## tetragonal La<sub>2</sub>ScRh<sub>4</sub>Sb<sub>3</sub> (P-4m2, No. 115), 121Sb Mössbauer spectroscopy
r2SCAN meta-GGA results
site-averaged isomer shift δ<sub>IS</sub> (rel. to InSb): 2.36 mm/s

## monoclinic YTa<sub>3</sub>N<sub>6</sub> (P2<sub>1</sub>/m, No. 11)
r2SCAN meta-GGA results
K: 256 GPa

## monoclinic Tl<sub>2</sub>AgCeCl<sub>6</sub> (P2<sub>1</sub>/c, No. 14)
r2SCAN+U results
net magnetization: 0.10 μ_B/atom

## cubic Au<sub>2</sub>HfIn (Fm-3m, No. 225)
r2SCAN meta-GGA results
remark: metallic, and in good metals electrons carry most of the heat
κ<sub>el</sub> at 300 K from the Wiedemann–Franz relation: 39 W m⁻¹ K⁻¹
ratio of bulk modulus to shear modulus: 5.55
longitudinal speed of sound: 3.47 km/s
v<sub>t</sub>: 1.32 km/s
average sound velocity: 1.50 km/s
θ<sub>Debye</sub>: 167 K
κ<sub>L</sub>,min: 0.48 W m⁻¹ K⁻¹

## monoclinic Zr<sub>2</sub>V<sub>4</sub>Ge<sub>3</sub>C<sub>3</sub> (C2/c, No. 15)
r2SCAN meta-GGA results
Fermi-level DOS projected onto Zr 4d orbitals (per eV per Zr atom): 0.53
Fermi-level DOS projected onto V 3d orbitals (per eV per V atom): 1.27
Fermi-level DOS projected onto Ge 4s orbitals (per eV per Ge atom): 0.028
Fermi-level DOS projected onto Ge 4p orbitals (per eV per Ge atom): 0.21
Fermi-level DOS projected onto C 2p orbitals (per eV per C atom): 0.073

## rhombohedral Sr<sub>3</sub>Pd<sub>8</sub>In (R3m, No. 160)
r2SCAN meta-GGA results
volume-normalised absorption cross-section of a small spherical particle in water over 400–700 nm: 20 μm²/μm³
volume-normalised absorption cross-section of a small spherical particle in water over 700–1350 nm: 4.1 μm²/μm³

## hexagonal ScHf<sub>2</sub>Ti<sub>3</sub> (P-62m, No. 189)
r2SCAN meta-GGA results
ε″ (interband, 3 eV): 15
ε″ (interband, 5 eV): 7.7

## monoclinic Tb<sub>4</sub>Ni<sub>11</sub>In<sub>20</sub> (C2/m, No. 12)
r2SCAN meta-GGA results
average volume per atom: 18.8 Å³/atom

## monoclinic Hf<sub>2</sub>Ta<sub>4</sub>Ge<sub>3</sub>C<sub>3</sub> (C2/c, No. 15)
r2SCAN meta-GGA results
average Bader charge of Hf: 1.73 e
average Bader charge of Ta: 1.45 e
average Bader charge of Ge: -1.03 e
average Bader charge of C: -2.06 e

## orthorhombic TaCrNi<sub>6</sub> (Pmm2, No. 25)
r2SCAN meta-GGA results
formation energy from the elements: -0.15 eV/atom

## cubic Ru<sub>3</sub>Ge<sub>7</sub> (Im-3m, No. 229)
r2SCAN meta-GGA results
average Bader charge of Ru: -0.57 e
average Bader charge of Ge: 0.24 e

## monoclinic Ba<sub>3</sub>Pd<sub>2</sub>Zn<sub>4</sub> (C2/m, No. 12)
r2SCAN meta-GGA results
average volume per atom: 27.2 Å³/atom

## trigonal Ta<sub>10</sub>Ge<sub>6</sub>B (P-31m, No. 162)
r2SCAN meta-GGA results
DOS at E<sub>F</sub>: 0.37 per eV per atom

## AgPO2F2 (C2/c)
r2SCAN meta-GGA results
m<sub>h</sub>* (5° from a*): 1.8 m0
hole eff. mass (5° from c): 46 m0

## Ba8NiAgAu2 (P2/m)
r2SCAN meta-GGA results
average Bader charge of Ba: 0.88 e
average Bader charge of Ni: -1.81 e
average Bader charge of Ag: -1.65 e
average Bader charge of Au: -1.80 e

## Li2MnZrS4 (P2/m)
r2SCAN meta-GGA results
manganese electric field gradient (V<sub>zz</sub>): 1.92 ×10²¹ V/m²
(V<sub>xx</sub> − V<sub>yy</sub>)/V<sub>zz</sub> at the Mn site: 0.14
Mn NQCC (absolute value): 15.3 MHz
highest Mn NQR frequency: 4.58 MHz
zirconium electric field gradient (V<sub>zz</sub>): -4.39 ×10²¹ V/m²
(V<sub>xx</sub> − V<sub>yy</sub>)/V<sub>zz</sub> at the Zr site: 0.08